{"compound": "matlockite-type SrBrF", "space_group": "P4/nmm", "method": "DFT-r2SCAN", "formation energy [eV per atom]": -3.39}